- AgZn4As3 in R-3m: DFT (PBE) density 6.19 g/cm3, formation energy ΔE_cp relative to the most competing phases 84 meV atom⁻¹, cohesive energy E_c 2.03 eV atom⁻¹, DOS(E_F) 0.097 per eV per atom
- Zn(OH)2 in P-3m1: r2SCAN+rVV10 density 4.18 g/cm3, formation energy ΔE_cp relative to the most competing phases 17 meV atom⁻¹, cohesive energy E_c 3.70 eV atom⁻¹ [experimental value: density 4 g/cm³ (CdI2 type (C6), high-pressure form, powder, synthesised above 120 kbar at 400 C)]
- GdPd2Sn in Fm-3m: DFT (PBE) density 10.12 g/cm3, formation energy ΔE_cp relative to the most competing phases 29 meV atom⁻¹, cohesive energy E_c 4.39 eV atom⁻¹, DOS(E_F) 0.56 per eV per atom
- Li2Mn3N3 in Pmmn: DFT (r2SCAN) density 3.98 g/cm3, formation energy ΔE_cp relative to the most competing phases 132 meV atom⁻¹, cohesive energy E_c 3.89 eV atom⁻¹, DOS(E_F) 0.28 per eV per atom
- kesterite Ag2ZnGeS4: DFT (r2SCAN) density 4.66 g/cm3, formation energy ΔE_cp relative to the most competing phases -19 meV atom⁻¹, cohesive energy E_c 3.35 eV atom⁻¹ [experimental value: Ag2ZnGeS4 (tetragonal): density 4.6799 g/cm³ (calculated from X-ray lattice parameters)]
- LiCaYF6 in C2/c: DFT (r2SCAN) density 3.67 g/cm3, formation energy ΔE_cp relative to the most competing phases 45 meV atom⁻¹, cohesive energy E_c 5.53 eV atom⁻¹
- Tl2Hg2Se3S in P1: r2SCAN+rVV10 density 7.70 g/cm3, formation energy ΔE_cp relative to the most competing phases 35 meV atom⁻¹, cohesive energy E_c 2.45 eV atom⁻¹
- Cd2Zn2TlAs3 in P63/mmc: r2SCAN+rVV10 density 6.79 g/cm3, cohesive energy E_c 2.35 eV atom⁻¹, DOS(E_F) 0.076 per eV per atom
- ThMn2B2 in I4/mmm: DFT (r2SCAN) density 8.83 g/cm3, formation energy ΔE_cp relative to the most competing phases 75 meV atom⁻¹, cohesive energy E_c 5.26 eV atom⁻¹, DOS(E_F) 0.73 per eV per atom
- TiNi in I4/mmm: DFT (r2SCAN) density 6.60 g/cm3, formation energy ΔE_cp relative to the most competing phases 47 meV atom⁻¹, cohesive energy E_c 5.02 eV atom⁻¹, DOS(E_F) 1.02 per eV per atom [experimental value: TiNi (phase not stated): density 6.45 g/cm³ (55-Nitinol, near-equiatomic)]
- Na2FeO3 in Cmcm: DFT (r2SCAN) density 2.70 g/cm3, cohesive energy E_c 4.14 eV atom⁻¹
- InP3O9 in Cc: DFT (r2SCAN) density 3.37 g/cm3, formation energy ΔE_cp relative to the most competing phases -69 meV atom⁻¹, cohesive energy E_c 5.20 eV atom⁻¹ [experimental value: density 3.44 g/cm³ (monoclinic, calculated from lattice parameters)]